Calculated properties

* rutile SnO2, In_Sn–H_i pair, charge +1, spin 1/2, about C1 symmetry, nucleus: Sn with 6 O at 2.04 to 2.09 Å, 4.78 Å from the atom with the most spin: DD-PBE0 on HSE06 geometries (remark: the isotropic part lacks core polarization) Fermi contact term of the ¹¹⁹Sn hyperfine interaction 18.0 MHz, ¹¹⁹Sn dipolar hyperfine coupling T (A∥ = a_iso + 2T) -0.93 MHz